Simulation summary

Compound	Space group	measured	Functional	E_f [eV/atom]
TiO2	P6222	TiO2 (phase not stated): formation enthalpy = -3.246 eV/atom (298.15 K)	DFT (LDA)	-3.18
NiRh2S4	Fd-3m	-	optB88-vdW	-0.69